Computed values

r²SCAN gives RbAuSe (No. 63) (biaxially strained by +2% in the (001) plane, cell otherwise fixed) a calculated lowest direct bandgap of 2.360 eV.

PBEsol predicts that PtCo4Ni (P3m1) has a magnetic moment per atom of 1.30 μB/atom.